First-principles data

one Ga atom on a free-standing octahedral (1T) HfSe2 monolayer missing one Se atom from the upper face and a nearest Se atom from the lower face (at the saddle point for penetration through the sheet) was studied in r2SCAN+rVV10 (remark: the spin state depends on the k-mesh), where its Hirshfeld moment on Ga equals 0.33 Bohr magnetons and its net spin magnetization equals 1 Bohr magnetons.